Within DFT-r2SCAN, the NbPd3 (012) surface in Pmmn is found to have an E_surf of 2.06 J m⁻².
Within DFT-r2SCAN, the LuY4Co4Al3 (011) surface in Cmcm is found to have an E_surf of 1.37 J m⁻².